Simulation summary

Within r2SCAN+rVV10, SrAg₅ (0001) (P6/mmm) grown on WSe₂ (0001) (P6₃/mmc) (remark: this method failed a lab check: work of separation) is found to have a work of separation of 0.73 J/m².

Within r2SCAN+rVV10, Pm-3m LiTl(110) on Pnma PdSi(111) is found to have a work of separation of 1.80 J/m², a shortest distance across of 2.49 Å and a contact potential of -0.81 eV.